Task: estimate the PET-OMAD-S (machine-learned potential) result for SrLi (P4/mmm, tetragonal).
Answer: Debye temperature (elastic) 187.4 K

Q: What does optB86b-vdW give for Sn3VS7Te (P3m1, trigonal) (lattice fixed to that of Sn3ZrS7Te)?
A: The magnetic moment is 0.10 Bohr magnetons per atom.

Q: What does r²SCAN give for Na5Ge2 (R-3m)?
A: The crystal density is 2.657 g/cm³, the mean distance to the closest neighbouring atom is 2.899 angstrom, the unit-cell parameter a is 5.186 angstrom, the unit-cell parameter c is 20.94 angstrom and the Ge-site bond length averaged over the 14 nearest neighbours is 3.309 angstrom.

Q: What does LDA give for TiCu2Zn (Fm-3m, cubic)?
A: The average DOS within approximately ±0.2 eV of the Fermi level is 0.392 states/eV per atom, the average vF is 4.531 10⁵ m/s, the G_VRH is 62.51 GPa, the Young's modulus (Voigt–Reuss–Hill average) is 166.7 GPa, the elastic stiffness coefficient c11 is 199.1 GPa and the elastic stiffness coefficient c12 is 150.0 GPa.

Q: What does LDA (VWN) give for ordered Hf0.5Ti0.5N (P-3m1, trigonal)?
A: The average DOS within approximately ±0.2 eV of the Fermi level is 0.336 states/eV per atom.

Q: What does r²SCAN give for K (Im-3m, cubic) (ε_biax = -2% in the (001) plane)?
A: The phonon-limited basal-plane resistivity at 300 K is 3.417 micro-ohm cm, the ρph(300 K) along c is 3.532 micro-ohm cm, the electron-phonon interaction constant lambda is 0.107 and the conduction-electron mean free path at 300 K is 66.06 nm.
In experiments on unstrained K (Im-3m), the resistivity is 7.14 μΩ cm (300 K, electrical conductivity), the resistivity is 6.3 μΩ cm (273 K) and the electron–phonon coupling constant is 0.13 (empirical, from tunnelling, Tc and specific heat).

Q: What does SevenNet-l3i5 (machine-learned potential) give for BaPdBi2O6 (R3)?
A: The G_VRH is 24.77 GPa, the Young's modulus (Voigt–Reuss–Hill average) is 65.90 GPa, the elastic stiffness coefficient c11 is 124.3 GPa, the elastic stiffness coefficient c12 is 70.99 GPa, the elastic stiffness coefficient c13 is 40.51 GPa and the elastic stiffness coefficient c33 is 70.78 GPa.

Task: estimate the GW (G0W0@r2SCAN) result for tetragonal SiS2 (I-42d) (-0.8% biaxial strain in the (001) plane).
Answer: calculated VBM–CBM gap 4.65 eV